Simulation summary

Within HSE06-D3(BJ)//r2SCAN+rVV10, the reaction O-H* + InMe3 → O-InMe2* + CH4 (first ligand exchange) on SiO₂ (amorphous, OH coverage 4.1 nm⁻²) (cell area 1.45 nm²) (remark: one patch of a glass that a learned potential made) is found to have a calculated pre-reaction bandgap of the thin slab with surface states included of 7.32 eV, a slab HOMO energy vs. vacuum before reaction of -9.09 eV, a lowest unoccupied energy level of the starting slab with respect to vacuum of -1.78 eV, a calculated band gap of the thin slab at the transition state (surface states included) of 5.42 eV, a calculated HOMO–LUMO gap of the thin slab after reaction (including surface states, any gaseous by-product removed) of 5.97 eV and an E_HOMO (slab, vs. vacuum, after reaction, any gas product removed) of -7.49 eV.